Calculated properties

| Compound | Case | Theory | Remark | Result |
|---|---|---|---|---|
| F-43m SiGe host with tin incorporated at 0.926% of the germanium lattice positions (2.2×10²⁰ cm⁻³) | ordered alloy supercell, periodic charge-neutral doping, pristine r2SCAN lattice constants, SOC not included | LAK on r2SCAN geometries | not checked against measurements | VBM shift upon doping, with host-core alignment 0.007 eV; Bloch character retained by the valence band edge 99 %; Sn contribution to the valence band maximum 1.0 %; ΔEC on doping (host-core aligned) 0.001 eV; spectral weight PKm(k) of the conduction band edge state 100 %; Sn character of the CBM 0.6 % |
| In-doped Si (Fd-3m, 9.2×10²⁰ cm⁻³, 1.85 at.% substitutional In) | neutral dopants arranged periodically, fixed undoped r2SCAN cell, without spin-orbit interaction | DFT-r2SCAN | not checked against measurements | VBM shift upon doping, with host-core alignment 0.302 eV; Bloch character retained by the valence band edge 71 %; In contribution to the valence band maximum 13 %; ΔEC on doping (host-core aligned) 0.057 eV; spectral weight PKm(k) of the conduction band edge state 97 %; In character of the CBM 2.2 % |
| ZnO (P63mc) with Zr on 2.78% of the Zn sites (1.2×10²¹ cm⁻³) | periodic array of neutral dopants, at the undoped r2SCAN lattice, no spin-orbit coupling | LAK on r2SCAN geometries | not checked against measurements | VBM shift upon doping, with host-core alignment -0.001 eV; Bloch character retained by the valence band edge 82 %; Zr contribution to the valence band maximum 0.1 %; ΔEC on doping (host-core aligned) -0.023 eV; spectral weight PKm(k) of the conduction band edge state 97 %; Zr character of the CBM 1.1 % |
| tin-doped β-Ga2O3 (C2/m) at a doping level of 9.5×10²⁰ cm⁻³ (2.5% of the gallium sites) | periodic supercell, dopant charge state q = 0, site next to 6 O, undoped r2SCAN cell parameters, SOC not included | DFT-r2SCAN | not checked against measurements | VBM shift upon doping, with host-core alignment -0.038 eV; Bloch character retained by the valence band edge 97 %; Sn contribution to the valence band maximum 0.0 %; ΔEC on doping (host-core aligned) -0.096 eV; spectral weight PKm(k) of the conduction band edge state 99 %; Sn character of the CBM 3.3 % |
| F-43m GaAs host with tin incorporated at 1.56% of the gallium lattice positions (3.4×10²⁰ cm⁻³) | neutral dopants arranged periodically, fixed undoped r2SCAN cell, without spin-orbit interaction | TASK on r2SCAN geometries | not checked against measurements | VBM shift upon doping, with host-core alignment -0.019 eV; Bloch character retained by the valence band edge 100 %; Sn contribution to the valence band maximum 0.3 %; ΔEC on doping (host-core aligned) -0.067 eV; spectral weight PKm(k) of the conduction band edge state 88 %; Sn character of the CBM 4.5 % |
| 2H-MoSe2 (P63/mmc) with V on 2% of the Mo sites (3.2×10²⁰ cm⁻³) | bulk layered crystal, periodic array of neutral dopants, at the undoped r2SCAN+rVV10 lattice, no spin-orbit coupling | TASK on r2SCAN+rVV10 geometries | not checked against measurements | VBM shift upon doping, with host-core alignment 0.053 eV; Bloch character retained by the valence band edge 95 %; V contribution to the valence band maximum 4.7 %; ΔEC on doping (host-core aligned) 0.018 eV; spectral weight PKm(k) of the conduction band edge state 99 %; V character of the CBM 0.8 % |
| Si (Fd-3m) with B on 0.463% of the Si sites (2.3×10²⁰ cm⁻³) | periodic array of neutral dopants, at the undoped r2SCAN lattice, no spin-orbit coupling | LAK on r2SCAN geometries | not checked against measurements | VBM shift upon doping, with host-core alignment 0.032 eV; Bloch character retained by the valence band edge 99 %; B contribution to the valence band maximum 0.9 %; ΔEC on doping (host-core aligned) 0.022 eV; spectral weight PKm(k) of the conduction band edge state 100 %; B character of the CBM 0.1 % |
| InGaZnO4 (R3m) containing 1.4×10²¹ cm⁻³ of Ge_Zn defects (11.1% of Zn sites) | crystalline, separate Ga and Zn layers, periodic dopants (q = 0), undoped r2SCAN cell, w/o SOC | HSE06 on r2SCAN geometries | not checked against measurements | VBM shift upon doping, with host-core alignment -0.156 eV; Bloch character retained by the valence band edge 64 %; Ge contribution to the valence band maximum 0.1 %; ΔEC on doping (host-core aligned) -0.412 eV; spectral weight PKm(k) of the conduction band edge state 97 %; Ge character of the CBM 2.4 % |
| 2H-MoSe2 (P63/mmc) with 6.25% of the Se atoms replaced by As (2.0×10²¹ cm⁻³) | bulk layered structure, periodically repeated neutral impurities, r2SCAN+rVV10 lattice of the pure host, spin-orbit coupling not included | LAK on r2SCAN+rVV10 geometries | not checked against measurements | VBM shift upon doping, with host-core alignment 0.283 eV; Bloch character retained by the valence band edge 80 %; As contribution to the valence band maximum 10 %; ΔEC on doping (host-core aligned) 0.064 eV; spectral weight PKm(k) of the conduction band edge state 95 %; As character of the CBM 0.6 % |
| F-43m SiGe host with carbon incorporated at 3.7% of the silicon lattice positions (8.7×10²⁰ cm⁻³) | ordered alloy supercell, periodic charge-neutral doping, pristine r2SCAN lattice constants, SOC not included | HSE06 on r2SCAN geometries | not checked against measurements | VBM shift upon doping, with host-core alignment -0.004 eV; Bloch character retained by the valence band edge 97 %; C contribution to the valence band maximum 1.4 %; ΔEC on doping (host-core aligned) -0.006 eV; spectral weight PKm(k) of the conduction band edge state 85 %; C character of the CBM 4.5 % |
| 4H-SiC (P63mc) with P on 2.08% of the C sites (1.0×10²¹ cm⁻³) | periodic array of neutral dopants, site beside 4 Si (hexagonal), at the undoped r2SCAN lattice, site symmetry 3m, no spin-orbit coupling | HSE06 on r2SCAN geometries | not checked against measurements; another form is close in energy, and other methods may prefer it | VBM shift upon doping, with host-core alignment -0.008 eV; Bloch character retained by the valence band edge 99 %; P contribution to the valence band maximum 2.7 %; ΔEC on doping (host-core aligned) -0.119 eV; spectral weight PKm(k) of the conduction band edge state 99 %; P character of the CBM 2.3 % |
| P-doped 2H-WS2 (P63/mmc) with 2.08% of S sites substituted (7.7×10²⁰ cm⁻³) | bulk layered structure, periodically repeated neutral impurities, r2SCAN+rVV10 lattice of the pure host, spin-orbit coupling not included | r2SCAN on r2SCAN+rVV10 geometries | not checked against measurements | VBM shift upon doping, with host-core alignment 0.099 eV; Bloch character retained by the valence band edge 95 %; P contribution to the valence band maximum 3.6 %; ΔEC on doping (host-core aligned) 0.026 eV; spectral weight PKm(k) of the conduction band edge state 98 %; P character of the CBM 0.2 % |
| ZnO in the P63mc structure containing 8.8×10²⁰ zirconium impurities per cubic centimeter on 2.08% of the zinc lattice positions | neutral dopants arranged periodically, fixed undoped r2SCAN cell, without spin-orbit interaction | HSE06 on r2SCAN geometries | not checked against measurements | VBM shift upon doping, with host-core alignment -0.022 eV; Bloch character retained by the valence band edge 87 %; Zr contribution to the valence band maximum 0.1 %; ΔEC on doping (host-core aligned) -0.197 eV; spectral weight PKm(k) of the conduction band edge state 98 %; Zr character of the CBM 0.9 % |
| monoclinic β-Ga2O3 (C2/m) with 8.33% of the Ga atoms replaced by Tl (3.2×10²¹ cm⁻³) | charge-neutral periodic doping, site bonded to 6 oxygen atoms, cell fixed to the undoped r2SCAN lattice, dopant site symmetry m, no spin-orbit interaction | TASK on r2SCAN geometries | not checked against measurements | VBM shift upon doping, with host-core alignment 0.000 eV; Bloch character retained by the valence band edge 74 %; Tl contribution to the valence band maximum 2.5 %; ΔEC on doping (host-core aligned) -0.495 eV; spectral weight PKm(k) of the conduction band edge state 88 %; Tl character of the CBM 23 % |
| Ta-doped 2H-MoTe2 (P63/mmc) with 3.12% of Mo sites substituted (4.1×10²⁰ cm⁻³) | bulk layered structure, periodically repeated neutral impurities, r2SCAN+rVV10 lattice of the pure host, spin-orbit coupling not included | r2SCAN on r2SCAN+rVV10 geometries | not checked against measurements | VBM shift upon doping, with host-core alignment 0.037 eV; Bloch character retained by the valence band edge 96 %; Ta contribution to the valence band maximum 2.5 %; ΔEC on doping (host-core aligned) 0.021 eV; spectral weight PKm(k) of the conduction band edge state 98 %; Ta character of the CBM 0.7 % |
| P63mc phase of GaN incorporating 1.2×10²¹ Se atoms per cm³ in place of 2.78% of its N atoms | neutral dopants arranged periodically, fixed undoped r2SCAN cell, without spin-orbit interaction | HSE06 on r2SCAN geometries | not checked against measurements | VBM shift upon doping, with host-core alignment 0.003 eV; Bloch character retained by the valence band edge 95 %; Se contribution to the valence band maximum 5.1 %; ΔEC on doping (host-core aligned) -0.137 eV; spectral weight PKm(k) of the conduction band edge state 96 %; Se character of the CBM 0.8 % |